Computed values

gas-phase reaction Zr(iBu)4 → Zr(iBu)3 + iBu by PBE0-D3(BJ) (remark: not checked against measurements) → DH_298 (bond dissociation enthalpy) 290.0 kJ mol⁻¹, reaction entropy change at 298 K, 1 bar 204 J/(mol K)
the gas-phase reaction Te(NEt2)2 → Te(NEt2) + NEt2 by r²SCAN-D4//PBE0-D3(BJ) (remark: not checked against measurements) → DH_298 (bond dissociation enthalpy) 139.6 kJ mol⁻¹
the gas-phase reaction ZrCl(NMe2)3 → Zr(NMe2)3 + Cl by ωB97M-V//PBE0-D3(BJ) (remark: not checked against measurements) → DH_298 (bond dissociation enthalpy) 531.8 kJ mol⁻¹, free energy change ΔG for the reaction at 298 K, 1 bar 492 kJ mol⁻¹, free energy change ΔG for the reaction at 500 K, 1 bar 463 kJ mol⁻¹, free energy change ΔG for the reaction at 700 K, 1 bar 434 kJ mol⁻¹
the gas-phase reaction GeCl(NMe2)3 → Ge(NMe2)3 + Cl by ωB97M(2)//PBE0-D3(BJ) → DH_298 (bond dissociation enthalpy) 415.5 kJ mol⁻¹
gas-phase reaction Ti(NMe2)4(PMe3) → Ti(NMe2)4 + PMe3 by r²SCAN-D4//PBE0-D3(BJ) (remark: not checked against measurements) → DH_298 (bond dissociation enthalpy) 17.8 kJ mol⁻¹
the gas-phase reaction PtCl2(cod) → PtCl2 + cod, cod: 1,5-cyclooctadiene by ωB97M-V//PBE0-D3(BJ) (remark: not checked against measurements; spin-orbit coupling is treated only roughly) → DH_298 (bond dissociation enthalpy) 304.9 kJ mol⁻¹, free energy change ΔG for the reaction at 298 K, 1 bar 247 kJ mol⁻¹, free energy change ΔG for the reaction at 500 K, 1 bar 209 kJ mol⁻¹, free energy change ΔG for the reaction at 700 K, 1 bar 171 kJ mol⁻¹
the gas-phase reaction TaCl3(OiPr)2 → TaCl2(OiPr)2 + Cl by ωB97M-V//PBE0-D3(BJ) → DH_298 (bond dissociation enthalpy) 402.3 kJ mol⁻¹, free energy change ΔG for the reaction at 298 K, 1 bar 358 kJ mol⁻¹, free energy change ΔG for the reaction at 500 K, 1 bar 327 kJ mol⁻¹, free energy change ΔG for the reaction at 700 K, 1 bar 296 kJ mol⁻¹
gas-phase reaction BaMe2 → BaMe + Me by CCSD(T)//PBE0-D3(BJ) (remark: not checked against measurements) → DH_298 (bond dissociation enthalpy) 189.8 kJ mol⁻¹
gas-phase reaction SiF3(OEt) → SiF2(OEt) + F by r²SCAN-D4//PBE0-D3(BJ) → DH_298 (bond dissociation enthalpy) 665.7 kJ mol⁻¹
gas-phase reaction ZnHPh → ZnH + Ph by ωB97M(2)//PBE0-D3(BJ) (remark: not checked against measurements) → DH_298 (bond dissociation enthalpy) 354.3 kJ mol⁻¹
the gas-phase reaction CrCl4 → CrCl3 + Cl by ωB97M(2)//PBE0-D3(BJ) → DH_298 (bond dissociation enthalpy) 274.9 kJ mol⁻¹
the gas-phase reaction Mn(CO)5 → Mn(CO)4 + CO by PBE0-D3(BJ) (remark: this method missed its lab check; a ground state's spin is unsure) → DH_298 (bond dissociation enthalpy) 181.1 kJ mol⁻¹, reaction entropy change at 298 K, 1 bar 163 J/(mol K)
gas-phase reaction MoCl2(NH2)3 → MoCl(NH2)3 + Cl by ωB97M-V//PBE0-D3(BJ) in PySCF (remark: a ground state's spin is unsure) → DH_298 (bond dissociation enthalpy) 318.1 kJ mol⁻¹
the gas-phase reaction Cu(iPr-amd)2 → Cu(iPr-amd) + iPr-amd, iPr-amd: N,N'-diisopropylacetamidinato by r²SCAN-D4//PBE0-D3(BJ) (remark: not checked against measurements) → DH_298 (bond dissociation enthalpy) 285.3 kJ mol⁻¹
gas-phase reaction BiH2(NiPr2) → BiH2 + NiPr2 by r²SCAN-D4//PBE0-D3(BJ) (remark: not checked against measurements) → DH_298 (bond dissociation enthalpy) 131.9 kJ mol⁻¹
gas-phase reaction CHBr3 → CBr3 + H by CCSD(T)//PBE0-D3(BJ) → DH_298 (bond dissociation enthalpy) 393.0 kJ mol⁻¹